Relaxed structures from a DFT study of these cases:
- an N dangling bond (backed by two Si and one Ga) with O in place of the N near the interface of Si3N4 on the polar faces of Al0.25Ga0.75N
- an N dangling bond (backed by two Si and one Ga) near the interface of Si3N4 on the polar faces of Al0.25Ga0.75N

They can include metastable forms and reference structures, such as a clean host or a free molecule. Learned potentials proposed many of the starting structures, and made any amorphous part.

A periodic cell (Al20Ga55H20N145OSi50), relaxed in r2SCAN:
291
Lattice="11.4786 0 0 -0.4415 11.4701 0 -0.3003 -0.2072 23.7841" pbc="T T T"
H 7.273 10.315 0.017
N 10.197 1.201 0.472
N 0.042 6.631 0.537
N 9.174 4.409 0.677
N 6.99 1.98 0.781
N 3.831 2.715 0.832
N 0.75 3.522 0.835
N 6.09 5.026 0.765
N 2.125 8.897 0.837
N 10.562 9.68 0.817
N 4.303 11.079 0.773
N 1.635 0.416 0.943
N 3.101 5.804 0.943
N 8.303 7.37 0.916
N 5.243 8.041 0.907
N 7.468 10.421 1.002
Ga 8.742 2.497 1.237
Ga 10.14 7.856 1.327
Al 9.249 10.968 1.308
Ga 6.536 0.277 1.419
Ga 3.359 0.894 1.433
Al 0.404 1.679 1.35
Ga 5.688 3.188 1.394
Ga 10.951 4.872 1.396
Ga 7.835 5.571 1.443
Al 4.763 6.268 1.447
Ga 1.79 7.048 1.371
Al 0.839 10.187 1.409
Ga 2.578 4.096 1.454
Ga 6.987 8.631 1.539
Ga 3.901 9.33 1.491
N 8.79 2.513 3.249
N 9.227 10.935 3.228
N 0.357 1.753 3.268
N 10.964 4.843 3.309
N 10.103 7.839 3.289
N 0.86 10.073 3.321
N 6.527 0.204 3.368
N 3.49 0.952 3.381
N 5.661 3.319 3.354
N 2.575 4.054 3.402
N 7.825 5.545 3.366
N 4.824 6.326 3.37
N 1.735 7.109 3.369
N 6.948 8.61 3.448
N 3.896 9.318 3.417
Ga 1.683 0.443 3.916
Ga 10.097 1.24 3.939
Ga 6.997 2.011 3.928
Ga 9.202 4.283 3.949
Al 3.041 5.826 3.923
Ga 10.546 9.646 3.927
Ga 3.902 2.751 3.985
Ga 0.804 3.515 3.964
Al 6.087 5.054 3.971
Ga -0.033 6.606 3.99
Ga 8.333 7.34 3.975
Al 5.216 8.076 4.011
Al 2.136 8.853 3.994
Ga 7.455 10.432 3.965
Ga 4.343 11.141 4.03
N 1.693 0.456 5.89
N 10.097 1.223 5.893
N 6.988 1.954 5.9
N 3.895 2.746 5.928
N 0.774 3.54 5.92
N 9.253 4.296 5.901
N 6.107 5.039 5.858
N 2.997 5.84 5.85
N -0.031 6.553 5.942
N 8.337 7.356 5.913
N 5.191 8.126 5.891
N 2.163 8.847 5.897
N 10.535 9.646 5.88
N 7.422 10.452 5.918
N 4.369 11.125 5.983
Al 6.547 0.209 6.529
Ga 8.761 2.495 6.513
Ga 5.669 3.254 6.532
Ga 2.569 4.046 6.523
Al 10.983 4.797 6.524
Ga 7.874 5.553 6.497
Ga 4.774 6.315 6.516
Al 1.719 7.09 6.494
Ga 10.115 7.868 6.534
Ga 6.977 8.639 6.502
Al 3.892 9.361 6.522
Ga 0.831 10.14 6.548
Ga 9.211 10.911 6.54
Ga 3.453 0.959 6.562
Ga 0.385 1.733 6.557
N 6.536 0.211 8.434
N 10.994 4.782 8.423
N 7.829 5.547 8.435
N 1.722 7.088 8.386
N 6.945 8.62 8.447
N 3.92 9.323 8.412
N 3.422 0.995 8.525
N 0.418 1.695 8.53
N 8.759 2.499 8.457
N 5.631 3.278 8.491
N 2.61 3.999 8.486
N 4.828 6.31 8.474
N 10.11 7.901 8.479
N 0.845 10.185 8.522
N 9.213 10.908 8.492
Ga 9.201 4.307 9.034
Al 6.107 5.026 9.049
Ga -0.04 6.591 9.039
Ga 8.314 7.355 9.015
Al 5.221 8.085 9.029
Ga 10.088 1.229 9.11
Ga 6.981 1.993 9.093
Al 3.899 2.749 9.104
Ga 0.843 3.508 9.136
Ga 3.022 5.808 9.09
Ga 2.152 8.85 9.113
Ga 7.428 10.403 9.083
Ga 4.309 11.128 9.066
Al 1.718 0.446 9.17
Ga 10.559 9.686 9.191
N 6.129 4.995 10.942
N 8.341 7.377 10.924
N 5.208 8.082 10.915
N 3.903 2.757 11.002
N 9.202 4.312 10.964
N 2.966 5.834 11.035
N -0.022 6.615 10.973
N 7.43 10.407 11.044
N 4.261 11.041 11.006
N 1.685 0.443 11.093
N 10.069 1.289 11.052
N 7.042 1.978 11.065
N 0.82 3.484 11.149
N 2.174 8.793 11.081
N 10.555 9.744 11.21
Ga 10.976 4.839 11.533
Ga 6.463 0.163 11.591
Al 8.789 2.573 11.579
Ga 5.669 3.224 11.632
Ga 7.855 5.619 11.584
Ga 4.784 6.267 11.557
Ga 10.093 7.892 11.61
Ga 6.98 8.594 11.561
Al 3.923 9.259 11.607
Ga 3.473 0.96 11.714
Al 0.351 1.69 11.665
Al 1.671 7.056 11.679
Ga 2.611 4.052 11.791
Ga 9.129 11.02 11.759
Ga 0.939 10.106 11.87
H 0.221 1.488 13.238
H 3.702 1.115 13.287
N 6.098 0.018 13.422
N 8.97 2.961 13.378
O 10.717 5.243 13.446
N 6.974 8.286 13.447
N 8.062 5.769 13.496
N 5.012 6.111 13.452
N 1.373 7.116 13.548
N 9.99 7.806 13.501
N 4.041 8.682 13.553
N 5.581 3.145 13.725
N 2.964 4.285 13.651
N 9.027 0.005 13.796
N 1.555 9.807 13.812
H 6.553 3.399 13.939
Si 9.153 4.58 13.928
Si 8.386 7.415 14.006
Si 5.483 7.621 14.041
H 4.23 9.616 13.955
Si -0.231 6.807 14.116
H 0.392 2.781 14.202
Si 4.56 4.659 14.215
Si 2.362 8.321 14.317
Si 5.617 1.354 14.45
H 9.33 10.984 14.351
Si 6.964 11.194 14.483
Si 8.853 1.734 14.561
N 0.54 3.433 14.979
N 7.273 1.399 15.138
Si 2.152 3.921 15.099
Si 0.891 10.604 15.101
N 1.534 0.806 15.36
N 10.664 10.667 15.519
N 9.212 4.347 15.587
N 3.361 2.756 15.699
N 8.457 7.858 15.711
N 4.662 0.479 15.764
N 10.1 1.858 15.761
N 5.681 7.665 15.752
N 6.589 10.186 15.785
N 4.718 4.843 15.945
N -0.397 6.771 15.858
Si 10.633 3.485 15.995
N 2.797 8.046 16.005
Si -0.091 0.831 16.118
Si 3.023 1.193 16.129
H 9.029 5.126 16.204
N 1.956 5.266 16.246
Si 7.03 8.596 16.292
Si 9.8 7.583 16.742
Si 4.363 7.935 16.746
N 1.269 10.021 16.742
Si 4.534 3.35 16.832
Si 5.264 10.872 16.773
H 6.427 2.079 16.928
Si 0.501 5.747 17
Si 3.446 5.398 17.052
Si -0.382 10.212 17.138
Si 2.497 9.171 17.445
N 4.234 9.585 17.375
N 11.074 4.213 17.458
N 5.694 2.375 17.58
H 6.806 6.05 17.69
N -0.149 0.327 17.849
N 2.594 1.357 17.78
N 10.291 8.922 17.779
N 9.393 6.437 17.938
N 6.849 0.127 18.029
N 4.055 6.708 17.951
N 7.077 8.773 18.005
N 3.493 4.009 18.053
H 2.037 0.619 18.183
N 0.601 6.753 18.433
H 8.752 2.141 18.479
Si 7.923 5.995 18.646
Si 7.368 10.366 18.732
Si 2.669 2.736 18.787
Si 10.061 3.888 18.895
Si 5.912 1.283 19.007
N 9.637 2.209 18.976
N 8.352 4.431 19.192
Si 10.564 6.513 19.219
N 2.104 8.853 19.184
Si 10.36 0.69 19.266
N 8.977 10.675 19.352
Si 10.108 9.299 19.486
Si 6.499 8.13 19.57
Si 4.271 6.283 19.672
N 4.976 -0.059 19.809
N 1.294 3.03 19.818
Si 1.601 7.271 19.787
N 10.927 4.979 19.925
N 3.806 2.307 19.978
N 5.422 4.909 20.019
N 2.56 5.864 20.124
N 7.496 6.867 20.099
N 4.891 7.929 20.124
N 6.396 2.482 20.23
N 9.899 7.774 20.165
N 6.639 9.759 20.172
Si 7.109 4.048 20.291
N 2.139 0.322 20.361
N -0.031 9.892 20.443
Si 1.714 10.067 20.43
Si 1.121 4.656 20.464
Si 3.771 0.746 20.649
Si 4.89 3.376 20.608
Si 4.779 9.741 20.655
Si 1.124 1.6 20.903
N 10.984 0.94 20.991
H -0.393 10.706 20.957
Si 8.694 7.378 21.318
N 0.702 7.373 21.412
H 0.159 8.235 21.37
N 3.135 9.88 21.527
Si 7.259 10.097 21.77
N 8.365 0.286 22.011
N 7.347 4.325 22.032
N 0.772 4.831 22.18
N 9.546 6.033 22.213
N 8.207 8.751 22.174
H 7.561 0.833 22.343
N 4.069 0.944 22.329
N 4.505 3.651 22.267
N 5.529 10.15 22.26
Si 9.805 1.259 22.367
N 1.665 2.298 22.392
N 10.106 3.039 22.376
H 5.471 6.145 22.396
Si -0.163 6.245 22.497
Si 8.956 4.408 22.685
Si 5.763 4.753 22.794
Si 4.046 10.829 22.807
Si 3.42 2.415 22.895
Si 0.368 3.352 22.894
H 1.899 8.67 23.599
H 10.209 9.449 23.576
H 7.946 7.32 23.688
H 4.973 7.893 23.67

A periodic cell (Al20Ga55H20N145OSi50, charge +2), relaxed in r2SCAN:
291
Lattice="11.4786 0 0 -0.4415 11.4701 0 -0.3003 -0.2072 23.7841" pbc="T T T"
H 7.27 10.31 0.017
N 10.197 1.203 0.468
N 0.04 6.635 0.536
N 9.172 4.411 0.677
N 6.988 1.983 0.784
N 3.83 2.719 0.832
N 0.747 3.526 0.835
N 6.087 5.029 0.764
N 2.125 8.902 0.833
N 10.561 9.683 0.813
N 4.299 11.085 0.773
N 8.3 7.371 0.917
N 5.241 8.045 0.904
N 1.636 0.425 0.963
N 3.093 5.806 0.969
N 7.465 10.423 1.001
Ga 8.741 2.501 1.245
Ga 10.133 7.862 1.333
Al 9.246 10.968 1.312
Ga 6.538 0.276 1.426
Ga 3.371 0.899 1.446
Al 0.39 1.691 1.358
Ga 5.687 3.193 1.403
Ga 10.946 4.876 1.403
Ga 7.835 5.574 1.449
Ga 1.775 7.062 1.382
Al 0.834 10.18 1.413
Ga 2.569 4.082 1.464
Al 4.775 6.276 1.453
Ga 6.986 8.633 1.545
Ga 3.902 9.333 1.495
N 8.79 2.514 3.248
N 9.227 10.937 3.228
N 0.358 1.754 3.268
N 10.964 4.845 3.311
N 10.103 7.842 3.29
N 0.861 10.079 3.318
N 6.526 0.207 3.369
N 3.487 0.955 3.385
N 5.661 3.319 3.356
N 2.575 4.059 3.404
N 7.823 5.546 3.368
N 4.818 6.327 3.368
N 1.736 7.111 3.368
N 3.896 9.321 3.417
N 6.946 8.611 3.45
Ga 1.682 0.445 3.93
Ga 10.095 1.238 3.943
Ga 6.998 2.011 3.936
Al 3.04 5.829 3.938
Ga 10.544 9.648 3.931
Ga 3.904 2.754 3.993
Ga 0.801 3.518 3.97
Ga 9.2 4.285 3.954
Al 6.087 5.055 3.976
Ga -0.037 6.608 3.995
Ga 8.332 7.342 3.979
Al 5.215 8.079 4.015
Al 2.138 8.858 3.998
Ga 7.455 10.433 3.97
Ga 4.345 11.142 4.036
N 1.693 0.457 5.896
N 10.097 1.225 5.894
N 6.988 1.956 5.904
N 3.894 2.748 5.933
N 0.776 3.54 5.923
N 9.253 4.296 5.903
N 6.105 5.04 5.861
N 2.997 5.84 5.857
N -0.03 6.554 5.944
N 8.337 7.356 5.915
N 5.19 8.125 5.894
N 2.162 8.847 5.899
N 10.536 9.647 5.881
N 7.422 10.453 5.92
N 4.368 11.126 5.986
Al 6.547 0.209 6.531
Ga 8.762 2.496 6.515
Ga 5.67 3.256 6.535
Ga 2.568 4.047 6.529
Al 10.982 4.798 6.525
Ga 7.875 5.554 6.499
Ga 4.774 6.317 6.52
Al 1.719 7.091 6.499
Ga 10.114 7.869 6.535
Ga 6.977 8.64 6.502
Al 3.892 9.362 6.525
Ga 9.211 10.912 6.54
Ga 3.453 0.959 6.566
Ga 0.384 1.734 6.561
Ga 0.83 10.141 6.552
N 6.537 0.21 8.437
N 10.995 4.782 8.427
N 7.829 5.547 8.438
N 1.723 7.086 8.393
N 6.945 8.619 8.448
N 3.92 9.323 8.416
N 3.423 0.995 8.531
N 0.42 1.695 8.535
N 8.76 2.498 8.461
N 5.631 3.277 8.497
N 2.611 3.999 8.494
N 4.827 6.309 8.482
N 10.111 7.9 8.481
N 0.847 10.185 8.527
N 9.214 10.909 8.493
Ga 9.202 4.307 9.031
Al 6.108 5.027 9.046
Ga -0.041 6.591 9.037
Ga 8.315 7.356 9.011
Al 5.222 8.086 9.026
Ga 10.09 1.229 9.11
Ga 6.984 1.991 9.088
Al 3.9 2.748 9.102
Ga 0.842 3.507 9.133
Ga 3.023 5.807 9.089
Ga 2.152 8.851 9.111
Ga 7.43 10.402 9.076
Ga 4.31 11.127 9.062
Al 1.719 0.447 9.172
Ga 10.559 9.686 9.184
N 6.131 4.995 10.946
N 8.342 7.377 10.924
N 5.209 8.079 10.918
N 3.906 2.755 11.011
N 9.203 4.312 10.967
N -0.022 6.615 10.977
N 7.434 10.405 11.041
N 4.263 11.039 11.008
N 1.69 0.445 11.104
N 10.073 1.29 11.056
N 7.044 1.974 11.067
N 2.97 5.829 11.05
N 2.173 8.789 11.085
N 0.825 3.485 11.157
N 10.556 9.742 11.209
Ga 10.975 4.839 11.525
Ga 4.791 6.268 11.546
Ga 6.469 0.157 11.576
Al 8.791 2.572 11.576
Ga 5.678 3.223 11.613
Ga 7.861 5.62 11.572
Ga 10.093 7.893 11.6
Ga 6.982 8.596 11.553
Al 3.922 9.258 11.598
Ga 3.48 0.953 11.712
Al 0.352 1.692 11.669
Al 1.668 7.055 11.673
Ga 9.133 11.019 11.746
Ga 2.615 4.043 11.767
Ga 0.935 10.105 11.855
H 0.225 1.514 13.248
H 3.747 1.13 13.294
N 6.109 0.004 13.414
N 8.961 2.963 13.38
O 10.707 5.245 13.448
N 6.968 8.29 13.448
N 8.052 5.775 13.496
N 5.011 6.107 13.457
N 9.985 7.799 13.498
N 1.379 7.095 13.557
N 4.036 8.676 13.556
N 5.591 3.141 13.742
N 2.992 4.272 13.679
N 9.034 0.003 13.795
N 1.544 9.793 13.813
H 6.571 3.384 13.938
Si 9.147 4.581 13.926
Si 8.379 7.421 14.007
Si 5.479 7.633 14.042
H 4.224 9.612 13.952
Si -0.238 6.799 14.116
H 0.387 2.812 14.195
Si 4.606 4.65 14.231
Si 2.36 8.318 14.315
H 9.339 10.982 14.344
Si 5.633 1.343 14.423
Si 6.975 11.184 14.475
Si 8.857 1.729 14.553
N 0.527 3.462 14.977
N 7.275 1.389 15.132
Si 2.12 3.965 15.127
Si 0.884 10.6 15.097
N 1.535 0.806 15.352
N 10.661 10.672 15.519
N 9.201 4.358 15.589
N 3.316 2.8 15.731
N 8.454 7.862 15.712
N 4.662 0.508 15.75
N 10.1 1.867 15.76
N 5.679 7.664 15.754
N 6.583 10.186 15.783
N -0.399 6.777 15.86
Si 10.618 3.495 16
N 4.736 4.847 15.958
N 2.798 8.045 16.01
Si -0.098 0.835 16.114
Si 3.025 1.193 16.104
H 9.014 5.14 16.201
N 1.959 5.293 16.264
Si 7.028 8.597 16.294
Si 9.797 7.589 16.744
Si 4.366 7.945 16.749
N 1.266 10.025 16.738
Si 4.556 3.365 16.846
Si 5.269 10.887 16.765
H 6.435 2.08 16.928
Si 0.488 5.761 17.009
Si 3.455 5.417 17.061
Si -0.384 10.217 17.138
Si 2.49 9.178 17.448
N 4.223 9.603 17.357
N 11.073 4.221 17.461
N 5.693 2.365 17.575
H 6.807 6.051 17.69
N -0.14 0.335 17.849
N 2.594 1.365 17.763
N 10.29 8.927 17.781
N 9.395 6.446 17.946
N 6.843 0.13 18.025
N 3.497 4.012 18.049
N 4.064 6.719 17.957
N 7.072 8.777 18.006
H 1.94 0.669 18.099
N 0.597 6.76 18.441
H 8.756 2.145 18.474
Si 7.924 5.997 18.646
Si 7.367 10.371 18.732
Si 2.67 2.733 18.791
Si 10.061 3.891 18.898
Si 5.907 1.28 19.015
N 9.64 2.215 18.973
N 8.357 4.436 19.194
Si 10.564 6.52 19.229
N 2.106 8.856 19.181
Si 10.361 0.697 19.268
N 8.976 10.684 19.346
Si 10.104 9.311 19.483
Si 6.502 8.14 19.573
Si 4.277 6.295 19.681
N 4.979 -0.064 19.808
N 1.307 3.034 19.823
Si 1.603 7.277 19.788
N 10.938 4.983 19.926
N 3.829 2.3 19.953
N 5.423 4.912 20.005
N 2.564 5.868 20.12
N 7.502 6.875 20.101
N 4.895 7.936 20.128
N 6.4 2.486 20.223
N 9.89 7.785 20.171
N 6.642 9.766 20.174
N 2.139 0.33 20.342
Si 7.119 4.047 20.295
N -0.032 9.894 20.442
Si 1.714 10.073 20.424
Si 1.132 4.661 20.471
Si 3.771 0.743 20.645
Si 4.894 3.379 20.608
Si 4.781 9.744 20.661
Si 1.121 1.598 20.905
N 10.983 0.941 20.99
H -0.398 10.7 20.968
Si 8.69 7.382 21.335
N 0.689 7.372 21.399
H 0.162 8.245 21.372
N 3.129 9.888 21.523
Si 7.257 10.107 21.775
N 8.361 0.294 22.009
N 7.345 4.327 22.031
N 0.778 4.834 22.183
N 9.547 6.033 22.21
N 8.202 8.757 22.179
H 7.558 0.839 22.349
N 4.067 0.949 22.322
N 4.5 3.653 22.261
N 5.525 10.155 22.26
Si 9.802 1.262 22.373
N 1.661 2.293 22.395
N 10.107 3.043 22.371
H 5.462 6.142 22.386
Si -0.166 6.245 22.505
Si 8.954 4.408 22.69
Si 5.762 4.755 22.798
Si 4.045 10.835 22.811
Si 3.42 2.416 22.898
Si 0.364 3.353 22.896
H 1.901 8.672 23.596
H 10.205 9.45 23.573
H 7.938 7.32 23.69
H 4.975 7.899 23.668

A periodic cell (Al20Ga55H20N145OSi50, charge +1, net moment 1 μB), relaxed in r2SCAN:
291
Lattice="11.4786 0 0 -0.4415 11.4701 0 -0.3003 -0.2072 23.7841" pbc="T T T"
H 7.274 10.307 0.02
N 10.197 1.202 0.471
N 0.043 6.632 0.539
N 9.174 4.41 0.68
N 6.989 1.981 0.781
N 3.831 2.716 0.835
N 0.75 3.523 0.837
N 6.088 5.027 0.77
N 2.125 8.898 0.84
N 10.562 9.68 0.82
N 4.301 11.083 0.775
N 1.635 0.417 0.943
N 3.101 5.805 0.945
N 8.303 7.37 0.921
N 5.243 8.042 0.912
N 7.467 10.421 1.005
Ga 8.74 2.498 1.242
Ga 10.14 7.857 1.332
Al 9.249 10.967 1.311
Ga 6.537 0.277 1.422
Ga 3.357 0.895 1.439
Al 0.404 1.679 1.353
Ga 5.688 3.187 1.401
Ga 10.951 4.872 1.401
Ga 7.835 5.571 1.449
Ga 1.792 7.049 1.376
Al 0.839 10.188 1.412
Ga 2.578 4.098 1.46
Al 4.762 6.269 1.453
Ga 6.987 8.631 1.545
Ga 3.901 9.331 1.494
N 9.227 10.934 3.231
N 0.357 1.752 3.271
N 8.789 2.511 3.252
N 10.964 4.842 3.313
N 10.102 7.838 3.293
N 0.86 10.073 3.324
N 6.526 0.203 3.371
N 3.49 0.951 3.386
N 5.661 3.317 3.36
N 2.575 4.052 3.408
N 7.824 5.543 3.372
N 4.823 6.324 3.376
N 1.735 7.107 3.374
N 3.896 9.317 3.421
N 6.948 8.608 3.454
Ga 1.682 0.441 3.918
Ga 10.097 1.238 3.939
Ga 6.997 2.009 3.93
Al 3.04 5.824 3.927
Ga 10.546 9.644 3.928
Ga 3.901 2.75 3.989
Ga 0.803 3.514 3.966
Ga 9.202 4.282 3.951
Al 6.086 5.052 3.976
Ga -0.033 6.604 3.992
Ga 8.332 7.338 3.978
Al 5.215 8.074 4.014
Al 2.136 8.851 3.996
Ga 7.455 10.43 3.966
Ga 4.343 11.139 4.032
N 1.692 0.452 5.895
N 10.096 1.22 5.896
N 6.988 1.95 5.906
N 3.894 2.742 5.936
N 0.774 3.536 5.926
N 9.253 4.292 5.906
N 6.106 5.035 5.865
N 2.997 5.835 5.857
N -0.031 6.549 5.948
N 8.336 7.351 5.917
N 5.19 8.121 5.897
N 2.162 8.842 5.902
N 10.535 9.642 5.883
N 7.421 10.448 5.922
N 4.368 11.121 5.987
Al 6.546 0.205 6.529
Ga 8.762 2.491 6.512
Ga 5.669 3.25 6.532
Ga 2.568 4.042 6.523
Al 10.982 4.793 6.524
Ga 7.874 5.549 6.497
Ga 4.773 6.311 6.517
Al 1.719 7.085 6.496
Ga 10.114 7.864 6.533
Ga 6.976 8.635 6.501
Al 3.891 9.357 6.523
Ga 0.83 10.136 6.546
Ga 9.21 10.908 6.538
Ga 3.452 0.954 6.561
Ga 0.384 1.729 6.556
N 6.536 0.204 8.437
N 10.992 4.777 8.428
N 7.827 5.541 8.439
N 1.723 7.079 8.395
N 6.943 8.614 8.45
N 3.919 9.316 8.417
N 3.421 0.988 8.53
N 0.418 1.689 8.534
N 8.759 2.493 8.461
N 5.631 3.272 8.498
N 2.61 3.992 8.495
N 4.824 6.303 8.484
N 10.109 7.895 8.482
N 0.845 10.178 8.525
N 9.213 10.903 8.493
Ga 9.2 4.301 9.03
Al 6.107 5.021 9.047
Ga -0.042 6.586 9.037
Ga 8.314 7.35 9.011
Al 5.22 8.079 9.026
Ga 10.088 1.223 9.107
Ga 6.983 1.985 9.086
Al 3.9 2.739 9.097
Ga 0.839 3.501 9.128
Ga 3.021 5.799 9.089
Ga 2.151 8.845 9.11
Ga 7.429 10.397 9.076
Ga 4.309 11.121 9.062
Al 1.716 0.439 9.168
Ga 10.558 9.68 9.184
N 6.128 4.991 10.949
N 8.339 7.372 10.923
N 5.205 8.072 10.918
N 3.906 2.744 11.01
N 9.201 4.306 10.965
N -0.024 6.609 10.977
N 7.431 10.4 11.042
N 4.262 11.031 11.008
N 1.684 0.436 11.098
N 10.07 1.284 11.055
N 7.043 1.97 11.066
N 2.966 5.817 11.058
N 2.171 8.781 11.084
N 0.821 3.478 11.157
N 10.554 9.736 11.207
Ga 10.971 4.835 11.529
Ga 6.467 0.152 11.58
Al 8.791 2.567 11.576
Ga 5.677 3.217 11.611
Ga 7.86 5.616 11.578
Ga 4.788 6.263 11.551
Ga 10.09 7.888 11.604
Ga 6.979 8.589 11.554
Al 3.919 9.251 11.601
Ga 3.473 0.939 11.712
Al 0.349 1.683 11.665
Al 1.665 7.049 11.678
Ga 9.132 11.012 11.748
Ga 2.614 4.025 11.75
Ga 0.933 10.096 11.86
H 0.223 1.516 13.244
H 3.702 1.112 13.286
N 6.116 0.011 13.417
N 8.962 2.96 13.379
O 10.701 5.244 13.446
N 6.965 8.282 13.445
N 8.044 5.768 13.499
N 4.988 6.11 13.462
N 9.984 7.803 13.499
N 1.381 7.083 13.559
N 4.034 8.677 13.555
N 5.597 3.14 13.75
N 3.005 4.24 13.693
N 9.041 -0.001 13.794
N 1.54 9.787 13.813
H 6.58 3.383 13.931
Si 9.141 4.579 13.928
Si 8.38 7.415 14.007
Si 5.475 7.633 14.045
H 4.22 9.613 13.953
Si -0.243 6.802 14.117
H 0.387 2.822 14.189
Si 4.629 4.655 14.247
Si 2.357 8.312 14.323
H 9.346 10.979 14.347
Si 5.659 1.343 14.44
Si 6.982 11.179 14.477
Si 8.867 1.726 14.553
N 0.52 3.474 14.97
N 7.291 1.387 15.14
Si 2.103 3.98 15.149
Si 0.887 10.6 15.098
N 1.538 0.809 15.343
N 10.665 10.676 15.52
N 9.194 4.353 15.59
N 4.667 0.522 15.746
N 3.307 2.817 15.72
N 8.452 7.862 15.711
N 10.11 1.868 15.755
N 5.677 7.668 15.753
N 6.585 10.187 15.784
N -0.403 6.779 15.858
Si 10.615 3.5 16.002
N 4.745 4.852 15.965
N 2.796 8.046 16.011
Si -0.091 0.835 16.117
Si 3.027 1.196 16.096
H 9.008 5.135 16.202
N 1.957 5.306 16.263
Si 7.027 8.597 16.298
Si 9.793 7.592 16.747
Si 4.364 7.954 16.75
N 1.269 10.03 16.738
Si 5.271 10.889 16.772
H 6.442 2.089 16.933
Si 4.565 3.375 16.856
Si 0.484 5.771 17.015
Si 3.454 5.425 17.067
Si -0.381 10.219 17.141
Si 2.492 9.181 17.45
N 4.227 9.609 17.358
N 11.076 4.225 17.458
N 5.701 2.378 17.578
H 6.809 6.057 17.69
N -0.135 0.34 17.848
N 2.601 1.381 17.75
N 10.288 8.931 17.779
N 9.394 6.445 17.943
N 6.847 0.138 18.026
N 3.489 4.012 18.038
N 4.068 6.725 17.958
N 7.071 8.78 18.008
H 1.958 0.676 18.09
N 0.595 6.769 18.44
H 8.743 2.151 18.501
Si 7.923 6.002 18.651
Si 7.368 10.374 18.733
Si 2.67 2.737 18.794
Si 10.061 3.898 18.9
Si 5.91 1.285 19.021
N 9.644 2.219 18.967
N 8.354 4.438 19.193
Si 10.561 6.524 19.231
N 2.107 8.861 19.182
Si 10.363 0.701 19.27
N 8.979 10.688 19.343
Si 10.106 9.308 19.488
Si 6.502 8.139 19.578
Si 4.277 6.298 19.688
N 4.979 -0.056 19.808
N 1.303 3.037 19.816
Si 1.6 7.282 19.793
N 10.931 4.986 19.925
N 3.83 2.305 19.955
N 5.418 4.912 20.009
N 2.562 5.87 20.114
N 7.495 6.872 20.103
N 4.893 7.94 20.131
N 6.404 2.488 20.23
N 9.894 7.786 20.17
N 6.642 9.769 20.174
N 2.141 0.337 20.339
Si 7.116 4.054 20.298
N -0.029 9.902 20.436
Si 1.715 10.08 20.423
Si 1.122 4.663 20.47
Si 3.772 0.747 20.648
Si 4.896 3.38 20.614
Si 4.78 9.749 20.662
Si 1.124 1.604 20.905
N 10.985 0.947 20.989
H -0.392 10.712 20.957
Si 8.693 7.385 21.328
N 0.703 7.377 21.409
H 0.162 8.241 21.371
N 3.132 9.896 21.522
Si 7.258 10.108 21.776
N 8.364 0.295 22.01
N 7.345 4.332 22.035
N 0.774 4.836 22.181
N 9.547 6.038 22.213
N 8.203 8.759 22.177
H 7.561 0.84 22.349
N 4.067 0.952 22.325
N 4.503 3.655 22.265
N 5.526 10.159 22.26
Si 9.804 1.265 22.375
N 1.666 2.303 22.39
N 10.107 3.044 22.376
H 5.466 6.144 22.395
Si -0.162 6.249 22.504
Si 8.957 4.412 22.691
Si 5.761 4.756 22.804
Si 4.044 10.838 22.812
Si 3.419 2.419 22.901
Si 0.368 3.356 22.898
H 1.899 8.67 23.603
H 10.211 9.45 23.58
H 7.943 7.317 23.694
H 4.973 7.891 23.675
